Simulation summary

[HSE] monoclinic ordered Hf0.5Zr0.5O2 [#7], zirconium monovacancy neighboring a substitutional fluorine impurity at the oxygen site, ordered alloy (remark: the host may rearrange around F_O–v_Zr(0); F_O–v_Zr can rearrange into a lower defect; the host may rearrange around v_Zr(-1); v_Zr can rearrange into a lower defect): association energy (F_O (q = +1) + V_Zr (q = -1) -> (F_O-V_Zr) (q = 0), energy released on pairing) = 0.97 eV
[r2SCAN with HSE06 band edges] YAP (AlYO3), substitutional zirconium impurity at the yttrium site: ZPL energy for hole capture by the 0 charge state = 5.53 eV, dFC (hole capture, initial charge state 0) = 1.11 eV, mean energy of the phonons coupled to hole capture by a centre of charge 0 = 69 meV, lower-bound estimate of the Huang–Rhys parameter S for hole trapping in charge state 0 = 16.0, classical energy barrier for hole capture by multiphonon emission at charge 0 = 4.42 eV, free-to-bound emission peak (radiative hole capture, initial q = 0) = 4.43 eV
[r2SCAN with HSE06 band edges] hexagonal InN, substitutional zinc impurity at the indium site: charge-state transition level (0/-1) referenced to the VBM = 0.09 eV, charge-state transition level (0/-1) under the CBM = 0.59 eV
[r2SCAN+rVV10] monoclinic NbS4 [#15]: formation enthalpy = -0.76 eV per atom